{"compound": "amorphous SiO2 surface with an OH density of 4.1 nm⁻²", "system": "reaction Ru(chd)(CO)3 → Ru(chd)(CO)2* + CO (Ru(chd)(CO)3 = tricarbonyl(1,3-cyclohexadiene)ruthenium) at a full inhibitor layer of bis(dimethylamino)dimethylsilane (bound by SiMe2(NMe2)2 + H* → SiC4H12N* + C2H7N; 2.1 per nm²), less one molecule per cell,, 1.45 nm² cell", "method": "rev-vdW-DF2//r2SCAN+rVV10", "remark": "not checked against measurements; one patch of a glass that a learned potential made; the reference layer relaxed to a lower form; the slab has a lower form", "transition-state energy (relative to the separated reactants) [eV]": 1.02, "activation barrier (from the adsorbed state) [eV]": 1.65, "shift of the transition-state energy by the inhibitor (inhibited less uninhibited surface, each at its best site) [eV]": 0.03, "reaction energy (from the separated reactants to the adsorbed products) [eV]": 0.82, "reaction energy (from the separated reactants to the separated products) [eV]": 1.05}
{"compound": "clean Ru(0001)", "system": "reaction Ru(PhEt)(Et-chd) → Ru(PhEt)* + Et-chd* (Ru(PhEt)(Et-chd) = (1-ethyl-1,4-cyclohexadiene)(ethylbenzene)ruthenium) at a full inhibitor layer of butanethiol (bound by BuSH → C4H9S* + ½ H2; 5.7 per nm²), less one molecule per cell,, 1.57 nm² cell", "method": "r2SCAN+rVV10", "remark": "not checked against measurements; from a constrained structure, not a true saddle", "transition-state energy (relative to the separated reactants) [eV]": 4.30, "activation barrier (from the adsorbed state) [eV]": 5.11, "shift of the transition-state energy by the inhibitor (inhibited less uninhibited surface, each at its best site) [eV]": 6.41}
{"compound": "clean W(110)", "system": "reaction HfCp2Cl2 → C10H9Cl2Hf* + H* (by C-H scission; HfCp2Cl2 = dichlorobis(cyclopentadienyl)hafnium) at a full inhibitor layer of bis(dimethylamino)dimethylsilane (bound by SiMe2(NMe2)2 → SiC4H12N* + C2H6N*; 1.3 per nm²), 1.48 nm² cell", "method": "r2SCAN+rVV10", "remark": "not checked against measurements; the inhibitors move aside, over an unknown barrier", "transition-state energy (relative to the separated reactants) [eV]": 0.99, "activation barrier (from the adsorbed state) [eV]": 1.45, "shift of the transition-state energy by the inhibitor (inhibited less uninhibited surface, each at its best site) [eV]": 3.32, "reaction energy (from the separated reactants to the adsorbed products) [eV]": -0.17}
{"compound": "bare Cu(111)", "system": "reaction [C5H4N]* + Hf(NMe2)4 → NMe2* + [C5H4N]Hf(NMe2)3* (Hf(NMe2)4 = tetrakis(dimethylamido)hafnium) at a full inhibitor layer of pyridine (bound by pyridine → C5H4N* + ½ H2; 4.7 per nm²), 1.48 nm² cell", "method": "r2SCAN+rVV10", "remark": "not checked against measurements; a surface atom is drawn up, over an unknown barrier; from a constrained structure, not a true saddle", "transition-state energy (relative to the separated reactants) [eV]": 2.30, "activation barrier (from the adsorbed state) [eV]": 2.95}
{"compound": "NH2/NH-terminated amorphous Si3N4 (4.3 NH2/nm², 4.3 NH/nm²)", "system": "reaction [C6H4N3]* + MoCl5 → Cl* + [C6H4N3]MoCl4 at a full inhibitor layer of benzotriazole (bound by benzotriazole + NH2* → C6H4N3* + NH3; 3.4 per nm²), less one molecule per cell,, 1.16 nm² cell", "method": "rev-vdW-DF2//r2SCAN+rVV10", "remark": "not checked against measurements; its edge-sharing tetrahedra may be unusually reactive; one patch of a glass that a learned potential made; the slab has a lower form", "transition-state energy (relative to the separated reactants) [eV]": -0.12, "activation barrier (from the adsorbed state) [eV]": 0.95, "reaction energy (from the separated reactants to the adsorbed products) [eV]": -0.63, "reaction energy (from the separated reactants to the separated products) [eV]": 0.26}
{"compound": "Cu2O(100) with 5.6 bridging OH per 100 Å² (model for the native oxide on copper)", "system": "reaction O-H* + HfCl4 → O-HfCl3* + HCl at a full inhibitor layer of (dimethylamino)trimethylsilane (bound by SiMe3(NMe2) + H* → SiC3H9* + C2H7N; 2.8 per nm²), 1.43 nm² cell", "method": "r2SCAN+rVV10", "remark": "not checked against measurements; from a constrained structure, not a true saddle; the products lie above the transition state", "transition-state energy (relative to the separated reactants) [eV]": 0.78, "shift of the transition-state energy by the inhibitor (inhibited less uninhibited surface, each at its best site) [eV]": 1.70}
{"compound": "amorphous HfO2 surface with an OH density of 6.7 nm⁻²", "system": "reaction [C4H9S]* + HfCp2Cl2 → Cl* + [C4H9S]Hf(C5H5)2Cl (HfCp2Cl2 = dichlorobis(cyclopentadienyl)hafnium) at a full inhibitor layer of butanethiol (bound by BuSH + OH* → C4H9S* + H2O; 3.3 per nm²), 1.19 nm² cell", "method": "HSE06-D3(BJ)//r2SCAN+rVV10", "remark": "not checked against measurements; an unconfirmed saddle; one patch of a glass that a learned potential made", "transition-state energy (relative to the separated reactants) [eV]": -0.10, "activation barrier (from the adsorbed state) [eV]": 0.81}
{"compound": "amorphous Si40C44H60 (SiC:H, [H] = 42 at.%)", "system": "reaction Si-CH3 + HF → Si-F + CH4 of one molecule with one Si-CH3 bond, mean over 3 typical bonds", "method": "r2SCAN+rVV10", "remark": "barely checked against measurements; the glass is a bond-switching model; probably about 0.2 eV too low, to judge by coupled cluster on molecules", "transition-state energy (relative to the free gas and the empty glass) [eV]": 1.58, "activation barrier (from the molecule's lowest state beside the bond) [eV]": 1.70}
{"compound": "amorphous Al2O3 surface with an OH density of 7.2 nm⁻²", "system": "reaction [C6H4N3]* + Mo(CO)6 → [C6H4N3]Mo(CO)5* + CO at a full inhibitor layer of benzotriazole (bound by benzotriazole + OH* → C6H4N3* + H2O; 3.6 per nm²), 1.11 nm² cell", "method": "rev-vdW-DF2//r2SCAN+rVV10", "remark": "not checked against measurements; one patch of a glass that a learned potential made; the slab has a lower form", "transition-state energy (relative to the separated reactants) [eV]": 1.33, "activation barrier (from the adsorbed state) [eV]": 1.82, "reaction energy (from the separated reactants to the adsorbed products) [eV]": 0.48, "reaction energy (from the separated reactants to the separated products) [eV]": 0.65}
{"compound": "hydrogenated amorphous silicon, with 10% H (modelled as H12Si108)", "system": "reaction Si-Si + H2O → Si-OH + H-Si of one molecule with one Si-Si bond, at one 2.37 Å bond picked as typical, with the attacked Si bonded to 4 Si, and the leaving Si to 4 Si at angles of 90°, 96° and 116° to the bond", "method": "r2SCAN+rVV10", "remark": "barely checked against measurements; a learned potential made the glass; some cells of the glass have a lower form; probably about 0.2 eV too low, to judge by coupled cluster on molecules; the highest of 2 saddles; a higher saddle may lie on the way", "transition-state energy (relative to the free gas and the empty glass) [eV]": 2.66}
{"compound": "amorphous AlN network", "system": "reaction Al-N + NH3 → Al-NH2 + H-N of one molecule with one Al-N bond, at one 1.86 Å bond picked for a low transition state, with the attacked Al bonded to 4 N, and the leaving N to 4 Al at angles of 86°, 107° and 162° to the bond", "method": "PBE0-D3(BJ) on r2SCAN+rVV10 geometries", "remark": "barely checked against measurements; a learned potential made the glass; other bonds change too; probably about 0.2 eV too low, to judge by coupled cluster on molecules; the search is unsure in glasses with a metal; the attacked bond doesn't fully break", "transition-state energy (relative to the free gas and the empty glass) [eV]": -0.19}
{"compound": "bare Mo(110)", "system": "reaction [C6H5N]H* + InMe3 → [C6H5N]InMe2* + CH4 (InMe3 = trimethylindium) at a full inhibitor layer of aniline (bound by aniline → C6H6N* + ½ H2; 2.6 per nm²), 1.54 nm² cell", "method": "optB88-vdW//r2SCAN+rVV10", "remark": "not checked against measurements", "transition-state energy (relative to the separated reactants) [eV]": 0.67, "reaction energy (from the separated reactants to the adsorbed products) [eV]": -1.02, "reaction energy (from the separated reactants to the separated products) [eV]": -0.80}
{"compound": "hydroxylated (-111) surface of monoclinic ZrO2, with 4.5 bridging OH groups per nm²", "system": "reaction O-H* + Hf(NEtMe)4 → O-Hf(NEtMe)3* + HNEtMe (Hf(NEtMe)4 = tetrakis(ethylmethylamido)hafnium), 1.33 nm² cell", "method": "rev-vdW-DF2//r2SCAN+rVV10", "remark": "r2SCAN+rVV10 missed its lab check on barriers", "transition-state energy (relative to the separated reactants) [eV]": -1.47}
{"compound": "Si(100)-(2×1), with one H on each dimer atom", "system": "reaction Si-H* + Ru(EtCp)2 → Si-Ru(EtCp)* + EtCpH (Ru(EtCp)2 = bis(ethylcyclopentadienyl)ruthenium) at a full inhibitor layer of butylphosphonic acid (bound by BuPO3H2 + H* → PC4H10O3* + H2; 5.1 per nm²), 1.18 nm² cell", "method": "optB88-vdW//r2SCAN+rVV10", "remark": "not checked against measurements; a surface atom is drawn up, over an unknown barrier; from a constrained structure, not a true saddle; its electronic state is in doubt; other bonds change too", "transition-state energy (relative to the separated reactants) [eV]": 5.10, "activation barrier (from the adsorbed state) [eV]": 5.94}
{"compound": "clean Si(001)-(2×1) with one top-layer As neighbour that is not bonded to the reaction site, at the nearest like site", "system": "reaction AsH3(g) → AsH2* + H* (dissociative adsorption) at the two atoms of one dimer (bare Si and bare Si), 2.36 nm² cell", "method": "RPBE//r2SCAN+rVV10", "remark": "r2SCAN+rVV10 missed its lab check on barriers; a lower path may exist", "transition-state energy (relative to the separated reactants) [eV]": 0.13, "reverse barrier [eV]": 2.07}
{"compound": "amorphous InGaZnO4 surface with an OH density of 6.9 nm⁻²", "system": "reaction [C4H9S]* + Ru(EtCp)2 → EtCp* + [C4H9S]Ru(EtCp) (Ru(EtCp)2 = bis(ethylcyclopentadienyl)ruthenium) at a full inhibitor layer of butanethiol (bound by BuSH + OH* → C4H9S* + H2O; 5.2 per nm²), 1.16 nm² cell", "method": "r2SCAN+rVV10", "remark": "not checked against measurements; from a constrained structure, not a true saddle; one patch of a glass that a learned potential made; the slab has a lower form", "transition-state energy (relative to the separated reactants) [eV]": 2.78, "activation barrier (from the adsorbed state) [eV]": 3.48}